Sr2Cu2HfSe5 in C2/m, monoclinic, Co-on-Cu substitution, 16.7% Co doping by PBEsol -> total spin magnetic moment of the cell 2 Bohr magnetons, highest spin magnetic moment among all atomic sites 1.617 Bohr magnetons
Zr2ZnN in P6_3/mmc, hexagonal by rev-vdW-DF2 -> near-Fermi-level density of states (DOS, window half-width ≈ 0.4 eV) 0.545 states/eV per atom